Simulation summary

PET-MAD-S 1.6 (machine-learned potential) run on ZrNbMo2Ge2 (space group No. 31) finished: cell volume per atom = 16.8 Å³ per atom
PET-OMat-S (machine-learned potential) run on TaAl2 (space group No. 62) finished: cell volume per atom = 16.3 Å³ per atom